Simulation summary

Iridium on the silicon site in alpha-Si<sub>3</sub>N<sub>4</sub> (6c site, 4-fold coordinated by nitrogen, average site–N distance 1.74 Å) was studied in r2SCAN, where its r<sub>min</sub>(Ir–N), charge state q = -2 equals 2.04 Å, its off-center distance of the Ir dopant, charge state -2 equals 0.48 Å, its r<sub>min</sub>(Ir–N), charge state q = -3 equals 2.00 Å, its off-center distance of the Ir dopant, charge state -3 equals 0.62 Å, its r<sub>min</sub>(Ir–N), charge state q = -4 equals 2.04 Å and its off-center distance of the Ir dopant, charge state -4 equals 0.72 Å. An In atom (bonded to 5 O; to 4 O without the defect; 3.68 Å from the defect) at interstitial H (charge -1; as a hydroxyl; nearest metals Ga at 2.4 Å, In at 2.6 Å, Ga at 2.7 Å, Zn at 2.8 Å and In at 3.3 Å) in amorphous InGaZnO4 was studied in LAK on r2SCAN geometries (remark: such values missed their lab check, which had only other elements; a learned potential made the glass; it may ionize in a larger cell; metals trap two of the electrons, and in HSE06 such forms are almost never as stable as charge +1), where its ¹¹⁵In nuclear quadrupole coupling constant (C_Q) equals -194 MHz. Within transition-state theory on ωB97M-V//PBE0-D3(BJ), the gas-phase reaction PH2(NMe2) → PH3 + MeN=CH2 (remark: not checked against measurements) is found to have a log10 of the first-order rate coefficient at the high-pressure limit, in s⁻¹, at 200 °C of -23.7, a log10 of the first-order rate coefficient at the high-pressure limit, in s⁻¹, at 300 °C of -17.3 and a log10 of the first-order rate coefficient at the high-pressure limit, in s⁻¹, at 400 °C of -12.7. Within r2SCAN on r2SCAN+rVV10 geometries, an N atom (in a molecule with no bond to the surface; bonded to 2 N) of intact adsorbed benzotriazole on amorphous SiO<sub>2</sub> bearing 4.1 silicon-bound CH<sub>3</sub> groups per square nanometer (coverage = 0.69/nm2) (remark: one small patch, and a learned potential made the glass) is found to have a Bader charge on N in the ground state of -0.05 e, a Q<sub>Bader</sub> of N (final state, incl. core-hole charge) of -0.34 e and an adsorbate's uptake of Bader electrons in response to core ionisation (overstates the charge transfer) of 0.08. Within r2SCAN+rVV10, diffusion of the Si vacancy along the coincidence interface of tetragonal MoSi2(110) with two sheets of graphene (4:13 interface supercell, layers twisted by 13.9°, graphene lattice strained 2.1% and 1.8%) (remark: the same calculation in r2SCAN missed its lab check; an idealized interface) is found to have a migration barrier along [-111] of 0.58 eV, an E<sub>m</sub> (in-plane, ⊥ [-111]) of 0.58 eV, an excess migration barrier over bulk for the easiest direction of -0.01 eV and a migration barrier in the easiest direction minus the bulk's, plus the segregation energy of -1.74 eV. A manganese interstitial defect in 4H-SiC (4H structure, charge state +1, electron-phonon scattering not included, defect density 1e20 cm^-3) was studied in r2SCAN + T-matrix and Boltzmann transport (remark: this method missed its lab check on dopants that give free carriers; the defect's scattering is probably a little low), where its mode-averaged phonon-defect scattering rate at ν = 2 THz equals 0.33 ns⁻¹, its mode-averaged phonon-defect scattering rate at ν = 3 THz equals 1.8 ns⁻¹, its mode-averaged phonon-defect scattering rate at ν = 4 THz equals 6.4 ns⁻¹, its mode-averaged phonon-defect scattering rate at ν = 6 THz equals 43 ns⁻¹, its mode-averaged phonon-defect scattering rate at ν = 8 THz equals 120 ns⁻¹ and its mode-averaged phonon-defect scattering rate at ν = 12 THz equals 110 ns⁻¹. H2 adsorbed on Cu2O(100) with 5.6 bridging OH per nm² (a model of copper's native oxide), carrying the product of O-H* + Ru(PhEt)(Et-chd) → O-Ru(PhEt)(Et-chd·H)* (1.43 nm² cell) was studied in transition-state theory on rev-vdW-DF2//r2SCAN+rVV10 (remark: not checked against measurements), where its activation energy for molecular desorption from the Arrhenius equation at 250 °C equals 0.00 eV, its log10(k<sub>des</sub>/s⁻¹) for molecular desorption at 150 °C equals 12.3, its log10(k<sub>des</sub>/s⁻¹) for molecular desorption at 250 °C equals 12.3, its log10(k<sub>des</sub>/s⁻¹) for molecular desorption at 350 °C equals 12.3 and its log10(k<sub>des</sub>/s⁻¹) for molecular desorption at 450 °C equals 12.3. Vacancies created by randomly removing Ta atoms in TaN (tantalum nitride) (space group P-6m2) (Ta-site fraction 24%, overall site fraction 11.8/100, no phonons, direction-averaged) was studied in LDA + Kubo-Greenwood on PBEsol geometries (remark: not checked against measurements; unreliable and perhaps mostly an artifact, as the method gives even the perfect crystal a sizable resistivity; the host has few or slow carriers, so it may be off severalfold; a cell changed shape, which a film might not allow), where its ρ<sub>0</sub> equals 489 micro-ohm cm and its residual resistivity per unit defect concentration equals 42 μΩ cm per % of sites. Within r2SCAN, interstitial N in Al (space group Fm-3m) (108-site supercell) (remark: not checked against measurements) is found to have an energy gain over off-centre nitrogen on a vacant aluminum site, with any replaced atom transferred to the bulk of 0.78 eV. Within r2SCAN ΔSCF on r2SCAN+rVV10 geometries, an O atom (in C5H2F6O2; bonded to H and C; accepting an H bond from O, donating an H bond to O) of reacted hexafluoroacetylacetone (enol) (inserted into a surface Si-Si bond) on dimerized Si(100) (2×1) fully covered by OH/H pairs, one per dimer, with the OH groups in line along one side of the row (coverage = 0.85/nm2) (remark: its lab check passed, but had no case like this; other products may be lower) is found to have an O 1s binding energy (referenced to the vacuum level of the adsorbate-free surface, calibrated to one measured line) of 538.28 eV. Within r2SCAN+rVV10//rev-vdW-DF2, Ta(N(CH<sub>3</sub>)<sub>2</sub>)2 adsorbed on TaSi<sub>2</sub>(10-12) terminated by a plane of Si atoms (remark: the same calculation in rev-vdW-DF2 missed its lab check) is found to have a formation energy relative to Ta(s), CH<sub>4</sub>(g), NH<sub>3</sub>(g) and H<sub>2</sub>(g) of 1.79 eV. the aqueous-phase H<sub>3</sub>O⁺-promoted hydrolysis of the Si–O linkage in a Si(NH<sub>2</sub>)<sub>2</sub>(OH)-OSiH<sub>3</sub> cluster representing silicon oxynitride (explicit solvation by 3 further H2O, 1 mol dm⁻³ etchant, by an associative mechanism) was studied in PBE0-D3(BJ)/SMD//B3LYP-D4 (remark: this method missed its lab check; the change with temperature is unreliable; probably overstates the barrier, as another protonated group would leave first), where its log10 of the Eyring rate constant per bond (s⁻¹) at 80 °C and 1 M etchant equals 3.5 and its log10 of the Eyring rate constant per bond (s⁻¹) at 160 °C and 1 M etchant equals 5.2. gaseous SeCl2⁻ (doublet, anion of: selenium dichloride) was studied in ωB97X-D3(BJ), where its harmonic frequency ω_1 (of 3 modes, lowest first) equals 63 cm⁻¹, its harmonic frequency ω_2 (of 3 modes, lowest first) equals 203 cm⁻¹ and its harmonic frequency ω_3 (of 3 modes, lowest first) equals 276 cm⁻¹. Within optB88-vdW//rev-vdW-DF2, the Ir(CO)<sub>2</sub> adsorbate on Ir(111) (remark: the same calculation in rev-vdW-DF2 missed its lab check) is found to have a formation energy relative to Ir(s), CH<sub>4</sub>(g), H<sub>2</sub>O(g) and H<sub>2</sub>(g) of 2.64 eV. Within PBEsol, RP-phase Sr<sub>3</sub>Ti<sub>2</sub>O<sub>7</sub> ((001) film at +1% biaxial strain, space group Fmm2) (remark: not checked against measurements; its symmetry isn't settled) is found to have an E(strained) − E(stress-free) of 28.4 meV per formula unit and a ½(σ<sub>11</sub> + σ<sub>22</sub>) in the film plane (positive when tensile) of 2.8 GPa. Within RPBE//rev-vdW-DF2, the reaction CCCCC* → CCCC* + C* on Si-terminated IrSi(011) (axes b < a < c) (remark: not checked against measurements) is found to have a reaction energy at infinite separation of the adsorbed species of 0.77 eV.